We ran r2SCAN+rVV10 on Sn(NMe2)4 adsorbed on bare θ-TaN(0001), ending in Ta (coverage 1.12 per nm², reacted: split into SnC6H16N3 (on Ta), C2H5N (on Ta) and 3 × H (on Ta), 1 Sn-N and 3 C-H bonds opened) (remark: this method missed its lab check; the surface is metastable, as it has a lower form; other products may be lower) and found that its reactive chemisorption energy, gas-phase reference (negative = exothermic) is -8.60 eV.
When the surface reaction AlH(CH3)2* → Al(CH3)2* + H* on the (110) face of NiAl with mixed Al–Ni termination and 2.4 preadsorbed OCH(CH3)CH2N(CH3)2 per nm² (1.64 nm² cell, dmap: 1-dimethylamino-2-propoxide) is calculated with r2SCAN+rVV10//rev-vdW-DF2 (remark: the same calculation in rev-vdW-DF2 missed its lab check on clean surfaces' barriers; the layer rearranges into a higher form than its reference, and a lower one may exist; the layer rearranges into a lower form than its reference; the layer has a lower arrangement that the search missed; only an estimate, as no saddle converged; the top lies below the separated reactants or products), the transition-state energy relative to the separately adsorbed products is 0.02 eV.
We ran DFT-PBEsol on the band of the antisymmetric deformation of CH3 bonded to Ir (mixed with the antisymmetric deformation of CH3 bonded to Pt; 2 modes per cell) at the reacting site after the step Pt(MeCp)Me3 → Pt(MeCp)Me2* + Me* on pristine Ir(111) slab (1.0 nm² surface cell) (remark: not checked against measurements; other bonds also changed, which the equation doesn't show; the product may have lower forms) and found that its out-of-plane IR intensity per cell is 1.6 km/mol.
We ran hybrid DFT (HSE06) on Fe migration by the interstitial mechanism in rutile GeO2 [P42/mnm] (path: the lowest for long-range travel along one line, charge +2) (remark: a change of spin could lower the barrier; the supercell may bias an open shell's anisotropy; not checked against measurements) and found that its lowest principal value of the elastic dipole difference, saddle point minus orientation-averaged ground state (positive = expansive) is 2.3 eV, its middle principal value of the elastic dipole difference between the transition state and the orientational average of the ground state, positive for expansion is 6.8 eV and its largest principal value of the saddle-point elastic dipole tensor relative to the orientationally averaged ground-state dipole tensor (positive for lattice expansion) is 6.8 eV.
When an O vacancy near the interface of Al2O3 on In-terminated InP(001) (0.1 Å into the amorphous Al2O3 from interface 1, the upper cation-terminated (001) face of InP against Al2O3) is calculated with hybrid DFT (HSE06) (remark: one site in one model; a metastable level; includes a wider rearrangement of the stack; a lower structure may be missing; this method missed its lab check), the ε(+2/+1) − E_VBM, InP is 0.57 eV.
We ran HISS on a complex of a Cd atom occupying a Ga lattice site and a Zn atom occupying a Ga lattice site in GaN (gallium nitride) (net magnetization 1 μB (q = -1), 0 μB (q = -2), metastable geometry for q = -2) (remark: the pair isn't bound at some charges; such values missed their lab check) and found that its vertical emission energy for radiative electron capture at charge state -1 is 1.88 eV, its vertical optical transition energy for electron ionization at q = -2 is 2.99 eV, its vertical emission energy for radiative hole capture at charge state -2 is 1.06 eV and its E_opt (vertical), hole photoionization to the valence band from charge -1 is 2.18 eV.
We ran hybrid DFT (HSE06) on a Ni atom occupying an Al lattice site in rhombohedral perovskite lanthanum aluminate (remark: this charge state isn't settled) and found that its minimum Ni–O interatomic distance in charge state +1 is 1.87 Å, its magnitude of the Ni displacement from its lattice site for defect charge +1 is 0.00 Å, its minimum Ni–O interatomic distance in charge state 0 is 1.88 Å, its magnitude of the Ni displacement from its lattice site for defect charge 0 is 0.00 Å, its minimum Ni–O interatomic distance in charge state -1 is 2.01 Å and its magnitude of the Ni displacement from its lattice site for defect charge -1 is 0.00 Å.
When the reaction MoO2Br2* → MoO2Br* + Br* on Si-terminated Mo3Si(110) precovered with 11.8 O per nm² (1.35 nm² cell) is calculated with harmonic transition-state theory on r2SCAN+rVV10//rev-vdW-DF2 (remark: the same calculation in rev-vdW-DF2 missed its lab check on clean surfaces' barriers; the layer has a lower arrangement that the search missed; the saddle has no imaginary mode on a rigid slab; the surface itself rearranges; the layer rearranges into a higher form than its reference, and a lower one may exist; any barrier to entering the layer is left out), the decadic logarithm of the reactive sticking coefficient at 300 °C in the absence of blocking by the layer is 0.0.
We ran rev-vdW-DF2 on an ordered monolayer of the phosphonic acid C18H39O3P (R-PO(OH)2 → RPO3H* + ½ H2, R = octadecyl) on bare WC(0001), ending in W (packing density 4.55 molecules/nm², 1 per supercell) (remark: this kind of calculation missed its lab check) and found that its monolayer height, measured from the uncoated surface's highest atom to the molecules' highest atom with H omitted is 21.3 Å.
We ran PBEsol on HSE06 geometries on a Cr atom occupying an Al lattice site in corundum (alumina) (charge -2, spin 5/2, about C3 symmetry, nucleus: Al with 6 O at 1.78 to 2.00 Å, 3.85 Å from the atom with the most spin, mean of 3 alike) and found that its quadrupole coupling constant CQ(²⁷Al) is -5.84 MHz and its net unpaired spin inside the atomic Voronoi polyhedron is 0.003 electrons.
When the etch step (*Ge)2GeCl2 → the surface without it + GeCl2(g) (GeCl2 leaving; once the site has reacted with 1 HCl) on Ge(100)-(2×1), with one H on each dimer atom (1.28 nm² cell) is calculated with HSE06-D3(BJ)//r2SCAN+rVV10 with a ωB97M-V cluster correction (remark: not checked against measurements), the reaction energy, products adsorbed (before desorption) is 2.16 eV.
When the abstraction reaction Cl + Cu(acac)2 → HCl + Cu(CH3C(O)CHC(CH2)O)(acac) (gas phase) (acac: acetylacetonate) is calculated with transition-state theory with Eckart tunneling on ωB97M-V//ωB97X-D3(BJ) (remark: not checked against measurements), the common logarithm of the high-pressure limiting rate coefficient in cm³ molecule⁻¹ s⁻¹ at 100 °C is -10.7, the common logarithm of the high-pressure limiting rate coefficient in cm³ molecule⁻¹ s⁻¹ at 200 °C is -10.9, the common logarithm of the high-pressure limiting rate coefficient in cm³ molecule⁻¹ s⁻¹ at 300 °C is -10.9 and the common logarithm of the high-pressure limiting rate coefficient in cm³ molecule⁻¹ s⁻¹ at 400 °C is -11.0.
When the etch step (*N)2(*NH)Si(OH) + H2O(g) → (*N)(*NH)Si(OH)2 + *NH (H2O breaking the Si-N back bond (to *N)) on amorphous Si3N4 with NH2 and NH surface densities of 4.3 and 4.3 nm⁻² (at the Si atom initially bonded to one O (1.64 Å) and three N (1.71, 1.79, 1.86 Å), 1.86 Å bond cleaved, 1.16 nm² surface cell) is calculated with r2SCAN+rVV10 (remark: one patch of a glass that a learned potential made; one site of one small amorphous model; the surface is metastable, as it has a lower form), the partial atomic charge (Hirshfeld) of the reacting Si in the transition structure is 0.53 e, the partial atomic charge (Hirshfeld) of the reacting O in the transition structure is -0.19 e and the partial atomic charge (Hirshfeld) of the reacting H in the transition structure is 0.13 e.
We ran transition-state theory with Eckart tunneling on PBE0-D3(BJ)//ωB97X-D3(BJ) on SiF4 + SiHCl → SiHClFSiF3 (insertion, gas phase) (remark: the same calculation in ωB97M-V missed its lab check on rates; may be far slower at low pressure) and found that its common logarithm of the high-pressure limiting rate coefficient in cm³ molecule⁻¹ s⁻¹ at 100 °C is -17.2, its common logarithm of the high-pressure limiting rate coefficient in cm³ molecule⁻¹ s⁻¹ at 200 °C is -16.5, its common logarithm of the high-pressure limiting rate coefficient in cm³ molecule⁻¹ s⁻¹ at 300 °C is -15.9 and its common logarithm of the high-pressure limiting rate coefficient in cm³ molecule⁻¹ s⁻¹ at 400 °C is -15.5.
When an In atom (with a share of the trapped electrons; neighbours O at 2.20, 2.28 and 2.45 Å; H at 2.43 Å; nearest metal Zn at 3.08 Å; 1.79 Å from the defect) at an O vacancy holding one H (charge -1; as H on metal; the missing O was bonded to 2 In, 1 Ga and 1 Zn; nearest metals In at 1.8 Å, In at 2.2 Å, Ga at 2.4 Å, Zn at 2.8 Å and Zn at 3.4 Å) in amorphous indium gallium zinc oxide with an atomic ratio of In:Ga:Zn = 2:1:3 is calculated with DFT (r2SCAN) (remark: a learned potential made the glass; it may ionize in a larger cell; metals trap two of the electrons, and in HSE06 such forms are almost never as stable as charge +1; includes a lasting rearrangement of the glass), the ns(defect) − ns(no defect) within the same atom's sphere is 0.27.
When rock salt AlN with Li on 2.08% of the cation sites and Ti on 4.17% of the cation sites (stress-free, one quasi-random Al45Ti2LiN48 cell) is calculated with DFT-PBEsol (remark: the same calculation in r2SCAN+rVV10 missed its lab check), the total energy relative to the wurtzite structure is 159.0 meV per formula unit.
When a surface Mo atom (bonded to 10 Mo, and to Cl of the adsorbate; level with the adsorbate-free surface's top heavy atom; one of 3 alike) beside reacted SiH3Cl (split into SiH2 (on Mo), H (on Mo) and Cl (on Mo)) on pristine molybdenum (110) substrate (surface coverage 0.89 nm⁻²) is calculated with RPBE ΔSCF on r2SCAN+rVV10 geometries (remark: its lab check passed, but had no case like this; other products may be lower), the binding energy of the Mo 3d5/2 photoemission line (zero at the Fermi level, calibrated using one measured line) is 227.71 eV and the binding energy offset of the molybdenum 3d5/2 photoemission peak from the substrate's own peak is -0.18 eV.
We ran DD-r2SCAN on a W atom occupying a Cd lattice site in CdTe (cadmium telluride) (minimum-energy configuration at every charge state) (remark: not checked against measurements) and found that its lowest principal value of the force dipole tensor at defect charge q = +1, Fermi level at the top of the valence band (positive when it dilates the crystal) is -1.8 eV, its intermediate principal value of the force dipole tensor (elastic dipole, positive for dilation of the crystal) in the +1 charge state, EF at the valence band top is -1.8 eV and its largest eigenvalue of the defect force-dipole tensor at charge +1, with the Fermi level at the valence band edge (positive when the defect expands the lattice) is 1.5 eV.
When a Zr atom occupying a Zn lattice site in Zn4SeS3 [P-43m] (atomically ordered alloy) is calculated with DFT (r2SCAN), the Bader charge on Zr for defect charge state q = +2 is 2.12 e, the Bader charge on Zr for defect charge state q = +1 is 1.83 e and the Bader charge on Zr for defect charge state q = 0 is 1.48 e.
We ran rev-vdW-DF2 on the reaction ScCl3* + SiH3* → ScCl2* + SiH3Cl* on Sc/Si-terminated ScSi(010) (axes c < a < b) (remark: this method missed its lab check; no saddle was found on the path) and found that its E_max(proposed path) − ΣE(separately adsorbed reactants) is 2.39 eV.
When a SnSSe/PtSe2 van der Waals bilayer in AbC AbC stacking, upper SnSSe layer with Se facing PtSe2, S facing vacuum and Sn in between (sites labeled bottom to top, uppercase for anions and lowercase for cations, strained to the same lattice parameter) is calculated with rev-vdW-DF2 (remark: not checked against measurements), the potential step (top vacuum minus bottom vacuum) is -200.3 mV, the ω_shear (rigid layers) is 18.9 1/cm and the rigid-layer breathing mode frequency is 26.2 1/cm.
We ran r2SCAN+rVV10 on a single Ru adatom at a B step (with a triangular microfacet), with Ta in every third site of its edge, of Ru(0001) (remark: this method missed its lab check on barriers; the program warned about an electronic state; the slab's magnetism may be an artefact; the added element's arrangement is assumed) and found that its upper-terrace diffusion barrier (hopping) is 0.598 eV, its edge-diffusion activation barrier at the lower step edge (hop mechanism) is 0.706 eV, its interlayer hopping barrier Ea, upper step edge → lower terrace is 0.932 eV, its excess energy of the hop-down transition state over the terrace-hop transition state is 0.313 eV, its interlayer diffusion barrier by the exchange (push-out) mechanism, from the upper step edge is 0.604 eV and its Ehrlich–Schwoebel barrier for exchange (step-descent saddle energy minus terrace saddle energy) is -0.015 eV.
We ran ωB97M-V//ωB97X-D3(BJ) on the gas-phase reaction Ru(cyclo[CHCHCHCHN])(EtCp) + Si(OH)3(Si(OH)3) → Ru(cyclo[CHCHCHCHN])(Si(OH)3) + Si(OH)3(cyclo[C(CH2CH3)CHCHCHCH]) (second reactant: a molecular model of an oxygen vacancy, which is an Si-Si bond; surface modeled: silica) (remark: not checked against measurements; the new group bends back onto the metal, which a surface may not allow) and found that its H(products) − H(reactants) at 298 K is 281.0 kJ/mol, its reaction Gibbs energy ΔrG at 100 °C and 1 bar is 275.2 kJ/mol, its reaction Gibbs energy ΔrG at 200 °C and 1 bar is 273.5 kJ/mol, its reaction Gibbs energy ΔrG at 300 °C and 1 bar is 271.8 kJ/mol and its reaction Gibbs energy ΔrG at 400 °C and 1 bar is 270.1 kJ/mol.
We ran rev-vdW-DF2 on H on NiSi2(111), Si-terminated and precovered with 7.8 H adatoms/nm² (supercell area of 1.15 nm²) (remark: this method missed its lab check on clean surfaces) and found that its ΔE_form, H2(g) reference is 0.09 eV and its adsorption energy penalty vs. the clean surface (positive = weaker binding) is 0.37 eV.
When the reaction Nb-O + HF → Nb-F + H-O of one molecule with one Nb-O bond in amorphous Nb2O5 (at one 1.9 Å bond picked as typical, with the attacked Nb bonded to 6 O, and the leaving O to 3 Nb at angles of 106° and 131° to the bond, in the product) is calculated with r2SCAN+rVV10 (remark: a learned potential made the glass; the attacked bond doesn't fully break), the attacked-Nb Bader charge is 2.88 e, the AIM charge on the departing oxygen atom is -1.30 e, the AIM charge on the fluorine atom from the reactant molecule is -0.70 e and the atoms-in-molecules (AIM) net charge of the transferred hydrogen is 0.68 e.
We ran DD-r2SCAN on a complex of a Hf atom occupying an In lattice site and the F interstitial in InGaZnO4 (IGZO) [P2/m] (cation-ordered structure, In site coordinated by 6 O, average distance 2.19 Å, total magnetic moment 1 μB for q = +1 and 0 μB for q = 0, metastable configuration for q = +1) (remark: such values missed their lab check) and found that its vertical emission energy for radiative electron capture at charge state +1 is 1.03 eV and its E_opt (vertical), hole photoionization to the valence band from charge +1 is 3.05 eV.
When an In atom (bonded to 6 O at 2.10 to 2.50 Å) in amorphous In-Ga-Zn oxide (In:Ga:Zn = 1:4:1) (defect-free, quenched sample 8) is calculated with DFT (r2SCAN) (remark: such values missed their lab check, which had only other elements; a learned potential made the glass), the indium-115 quadrupolar coupling C_Q is -187 MHz and the ηQ is 0.43.
When Rh-substituted IrSi(011) (Si-terminated, one Si → Rh, site depth 2.7 Å) (lattice parameters b < a < c) is calculated with rev-vdW-DF2 (remark: this method missed its lab check on pure metals; a whole plane shifted sideways, so it may depend on the slab's size), the substitutional formation energy E_form (Rh supplied by solid rhodium, Si removed to solid silicon) is 3.29 eV.
We ran DFT (r2SCAN) on an O atom (bonded to 1 In and 2 Ga; 3.42 Å from the defect) at an O vacancy (charge +2; the missing O was bonded to 2 In and 2 Ga; nearest metals Ga at 2.3 Å, Ga at 2.3 Å, In at 2.4 Å, In at 2.4 Å and In at 3.6 Å) in amorphous In-Ga-O with In:Ga = 2:1 (remark: such values missed their lab check; a learned potential made the glass) and found that its ¹⁷O C_Q is 6.03 MHz and its ηQ is 0.27.
We ran r2SCAN+rVV10 on tetragonal SrTiO3(001) with TiO2 termination, initially bare, after uptake of 9.9 HCl/nm² (1.21 nm² supercell) (remark: a rebuilt layer, which a real surface needn't reach; from a provisional projection) and found that its mean pre-modification ICOHP of the unbroken back bonds to O for a lifted surface Sr atom that binds 5 added Cl is -0.63 eV and its mean ICOHP after surface treatment for the intact strontium–oxygen back bonds of a lifted surface Sr attached to 5 added Cl is -0.35 eV.
When an O atom (bonded to 3 Ga; 3.14 Å from the defect) at an O vacancy holding two H (charge 0; as two H on metals; the missing O was bonded to 3 Ga; nearest metals Ga at 1.7 Å, Ga at 2.1 Å, Ga at 2.9 Å, Ga at 3.2 Å and Ga at 3.5 Å) in a-Ga2O3 is calculated with LAK on r2SCAN geometries (remark: such values missed their lab check; a learned potential made the glass), the ¹⁷O C_Q is -4.76 MHz.
We ran DFT-PBEsol on wurtzite-structure AlN containing 4.17 at.% calcium and 4.17 at.% germanium relative to total cations (cell relaxed to zero stress, single Al44Ca2Ge2N48 SQS, all units switched together via the layered hexagonal phase) (remark: the same calculation in r2SCAN+rVV10 missed its lab check; real films switch at far lower fields) and found that its intrinsic switching field from the maximum slope of the energy path, forward is 28.3 MV/cm and its homogeneous-switching coercive field from the path's steepest slope, backward is 28.7 MV/cm.